- ordered In<sub>0.75</sub>Al<sub>0.25</sub>Sb<sub>0.75</sub>As<sub>0.25</sub> [No. 8], -1.5% strain along [100], no Poisson relaxation: r2SCAN lowest optical phonon at the zone centre (negative if imaginary) 47.01 cm⁻¹
- MnFe2Ni [P4/mmm], at 2.5 GPa: PBEsol (remark: doubtful) lowest optical phonon at the zone centre (negative if imaginary) 191.5 cm⁻¹
- BeSe [P4/nmm], +1% uniaxial strain along [100]: PET-OMAD-S+D3(BJ) (machine-learned potential) lowest optical phonon at the zone centre (negative if imaginary) 134.8 cm⁻¹
- B1 ScSe, ε<sub>biax</sub> = +0.75% in the (110) plane: PBEsol lowest optical phonon at the zone centre (negative if imaginary) 234.0 cm⁻¹
- TiNb4 [R-3m]: MACE-MPA-0 (machine-learned potential) lowest optical phonon at the zone centre (negative if imaginary) 126.0 cm⁻¹
- CuO [No. 131], uniaxial strain ∥ [100]: -1.6%: WC lowest optical phonon at the zone centre (negative if imaginary) 164.8 cm⁻¹
- VNbMoP<sub>3</sub> [No. 146], (0001) in-plane biaxial strain of +1.6%, no out-of-plane cell relaxation: PBEsol lowest optical phonon at the zone centre (negative if imaginary) 195.7 cm⁻¹
- A15 Mo<sub>3</sub>Ir, at a pressure of 5 GPa: MACE-MPA-0 (machine-learned potential) lowest optical phonon at the zone centre (negative if imaginary) 14.42 cm⁻¹
- Co<sub>2</sub>HfSi<sub>2</sub> [No. 139], ε<sub>biax</sub> = +1% in the (110) plane: PET-OMat-S (machine-learned potential) lowest optical phonon at the zone centre (negative if imaginary) 122.8 cm⁻¹
- KCdSbCl<sub>6</sub> [No. 149], ε<sub>biax</sub> = -3% in the (0001) plane: HISS+SOC lowest optical phonon at the zone centre (negative if imaginary) 28.93 cm⁻¹
- VMo<sub>5</sub> [No. 65]: PBEsol lowest optical phonon at the zone centre (negative if imaginary) 175.6 cm⁻¹
- ordered Ag<sub>2</sub>ZnIn<sub>0.5</sub>Ga<sub>0.5</sub> [No. 65]: HSE06 lowest optical phonon at the zone centre (negative if imaginary) 35.93 cm⁻¹